formula & method & remark & result \\
\hline
breakdown of Si(CH₃)₃(OH) already adsorbed on molybdenum (110) into Si(CH₃)₂(OH)* and CH₃* & harmonic transition-state theory on rev-vdW-DF2 & this method missed its lab check on barriers; the saddle is mainly another motion than the bond's breaking & log10 of the forward rate coefficient in s⁻¹ at 200 °C 4.6; log10 of the forward rate coefficient in s⁻¹ at 300 °C 5.7; log10 of the forward rate coefficient in s⁻¹ at 400 °C 6.4; log10(k_rev/s⁻¹) at 300 °C, per site at unit coverages -1.6; log10 of the reactive sticking coefficient at 300 °C -2.6 \\
the reaction CCHCHO* + O* → CCHCO* + OH* on Ir(111) & harmonic transition-state theory on rev-vdW-DF2 & this method missed its lab check on barriers & log10(kf/s⁻¹) at 200 °C, per site at unit coverages -4.5; log10(kf/s⁻¹) at 300 °C, per site at unit coverages -1.2; log10(kf/s⁻¹) at 400 °C, per site at unit coverages 1.2; log10(k_rev/s⁻¹) at 300 °C, per site at unit coverages -0.4 \\
the reaction CH3CH2OH* + O* → CH3CH2O* + OH* on Ru(0001) & harmonic transition-state theory on RPBE//rev-vdW-DF2 & - & log10(kf/s⁻¹) at 200 °C, per site at unit coverages 7.7; log10(kf/s⁻¹) at 300 °C, per site at unit coverages 8.5; log10(kf/s⁻¹) at 400 °C, per site at unit coverages 9.0; log10(k_rev/s⁻¹) at 300 °C, per site at unit coverages 9.6 \\
RhH* + * → Rh* + H* on Rh(111), with * a surface site & harmonic transition-state theory on RPBE//rev-vdW-DF2 & - & log10 of the forward rate coefficient in s⁻¹ at 200 °C 10.3; log10 of the forward rate coefficient in s⁻¹ at 300 °C 10.7; log10 of the forward rate coefficient in s⁻¹ at 400 °C 11.1; log10(k_rev/s⁻¹) at 300 °C, per site at unit coverages 11.7 \\